DFT results

Formula	Symmetry	Case	Theory	Surface formation energy of the most stable termination of the (001) facet at the upper limit of the radium chemical potential [J/m2]	Work function Φ of the lowest-energy (001) surface termination at the Ra-rich limit [eV]
RaAcS$_2$	R-3m	face: (0 0 1), rich: Ra	DFT (r2SCAN)	0.42	2.76